Calculated properties

Within rev-vdW-DF2//r2SCAN+rVV10, the reaction O(surface) + 2 HCl(g) → 2 Cl(surface) + H2O(g) on initially bare α-Al2O3(0001), after replacing 2.9 O per nm² by 2 Cl each (1.37 nm² cell) (remark: not checked against measurements; a rebuilt layer, which a real surface needn't reach) is found to have a mean reaction energy (from zero up to this coverage) of -1.63 eV and a mean reaction energy (from 0.7 per nm² up to this coverage) of -1.61 eV.

The reaction O(surface) + 2 HF(g) → 2 F(surface) + H2O(g) on fluorinated anatase TiO<sub>2</sub> (101) surface bearing 5.2 terminal F/nm² and 5.2 bridging F/nm², after 2.6 O/nm² were each substituted by 2 F (1.16 nm² cell) was studied in HSE06//r2SCAN+rVV10 (remark: not checked against measurements; a rebuilt layer, which a real surface needn't reach), where its mean reaction energy (from zero up to this coverage) equals -0.63 eV and its mean reaction energy (from 1.7 per nm² up to this coverage) equals -0.63 eV.

The reaction HF(g) → F(surface) + 1/2 H2(g) on initially bare Rh(100), after adsorbing 3.5 F per nm² (1.15 nm² cell) was studied in RPBE//r2SCAN+rVV10 (remark: r2SCAN+rVV10 missed its lab check), where its mean reaction energy (from zero up to this coverage) equals 0.24 eV.

Within RPBE//r2SCAN+rVV10, the reaction HCl(g) → HCl(surface, split or whole) on initially bare α-quartz SiO2(0001), closed by siloxane bridges, after adsorbing 7.0 HCl per nm² (1.44 nm² cell) (remark: not checked against measurements; a rebuilt layer, which a real surface needn't reach) is found to have a mean reaction energy (from 4.9 per nm² up to this coverage) of 0.07 eV.

Within rev-vdW-DF2//r2SCAN+rVV10, the reaction HCl(g) → Cl(surface) + 1/2 H2(g) on initially bare Au(100), after adsorbing 3.0 Cl per nm² (1.34 nm² cell) (remark: r2SCAN+rVV10 missed its lab check) is found to have a mean reaction energy (from zero up to this coverage) of -0.45 eV.

The reaction H(g) → H(surface) on clean Nb(110) surface after uptake of 9.8 H atoms/nm² (0.92 nm² cell) was studied in r2SCAN+rVV10 (remark: this method missed its lab check), where its mean reaction energy (from zero up to this coverage) equals -3.41 eV.

The reaction H(g) → H(surface) on H-covered GaAs(110) at a coverage of 5.9 H atoms/nm², starting from the clean surface (1.35 nm² cell) was studied in r2SCAN+rVV10 (remark: this method missed its lab check on metals), where its mean reaction energy (from zero up to this coverage) equals -2.49 eV.

Within RPBE//r2SCAN+rVV10, the reaction S(g) → S(surface) on clean Cu(100) surface after uptake of 15.8 S atoms/nm² (1.01 nm² cell) (remark: r2SCAN+rVV10 missed its lab check; a rebuilt layer, which a real surface needn't reach) is found to have a mean reaction energy (from zero up to this coverage) of -3.41 eV.

Within rev-vdW-DF2//r2SCAN+rVV10, the reaction S(g) → S(surface) on clean Ru(10-10) surface after uptake of 1.1 S atoms/nm² (0.92 nm² cell) (remark: r2SCAN+rVV10 missed its lab check; r2SCAN+rVV10's magnetism here may be an artefact) is found to have a mean reaction energy (from zero up to this coverage) of -6.06 eV.

Within r2SCAN+rVV10, the reaction HF(g) → F(surface) + 1/2 H2(g) on initially bare Ag(100), after adsorbing 9.0 F per nm² (1.33 nm² cell) (remark: this method missed its lab check) is found to have a mean reaction energy (from zero up to this coverage) of -0.03 eV.

Within RPBE//r2SCAN+rVV10, the reaction HBr(g) → Br(surface) + 1/2 H2(g) on initially bare Si(111), with adatoms and rest atoms (2×2), after adsorbing 5.2 Br per nm² (1.53 nm² cell) (remark: r2SCAN+rVV10 missed its lab check on metals; a rebuilt layer, which a real surface needn't reach) is found to have a mean reaction energy (from zero up to this coverage) of -1.40 eV.

The reaction F(g) → F(surface) on F-covered (23.0 per nm²) rearranged C54-TiSi<sub>2</sub>(001), starting from the bare surface (1.57 nm² cell) was studied in rev-vdW-DF2//r2SCAN+rVV10 (remark: not checked against measurements; a rebuilt layer, which a real surface needn't reach; r2SCAN+rVV10's magnetism here may be an artefact), where its mean reaction energy (from zero up to this coverage) equals -5.22 eV.